Computed values

Q: What does TASK on r²SCAN geometries give for SiGe:Mg (F-43m, N_Mg = 3.7×10²⁰ cm⁻³, 1.56% of Si sites) (ordered alloy, periodic array of neutral dopants, at the undoped r2SCAN lattice, no spin-orbit coupling) (remark: not checked against measurements; its carriers are neither clearly free nor bound; the valence band edge is ill-defined)?
A: The minority-spin VB edge shift (doped − undoped), lowest split level is -0.341 eV, the spectral weight of the lowest sublevel of the split VB edge for minority spin is 29 %, the ΔE_VBM (doped − undoped, 2nd-lowest sublevel, minority spin) is 0.220 eV and the 2nd-lowest Ev sublevel spectral weight (minority spin) is 69 %.